First-principles data

compound  space group  case  method  result
Sn3CuNi2  R-3c  on the lattice of Sn3CuAg2  r2SCAN meta-GGA  elastic stiffness c33 60.16 GPa; elastic stiffness c44 27.87 GPa; VRH Poisson's ratio 0.172; v_L (polycrystal) 2.970 km s⁻¹; transverse acoustic velocity v_T in polycrystalline form 1.870 km s⁻¹; Debye temperature (elastic) 219.9 K
Cu8Sn  I4/mmm  -  DFT (PBEsol)  elastic stiffness c33 186.4 GPa; elastic stiffness c44 71.88 GPa; VRH Poisson's ratio 0.361; v_L (polycrystal) 4.765 km s⁻¹; transverse acoustic velocity v_T in polycrystalline form 2.225 km s⁻¹; Debye temperature (elastic) 322.0 K
tetragonal BaCuAsF  #129  -  DFT (PBEsol)  elastic stiffness c33 79.29 GPa; elastic stiffness c44 36.07 GPa; VRH Poisson's ratio 0.292; v_L (polycrystal) 4.103 km s⁻¹; transverse acoustic velocity v_T in polycrystalline form 2.223 km s⁻¹; Debye temperature (elastic) 273.4 K
hexagonal NaNi₂Ga  #194  -  r2SCAN meta-GGA  elastic stiffness c33 51.02 GPa; elastic stiffness c44 6.75 GPa; VRH Poisson's ratio 0.281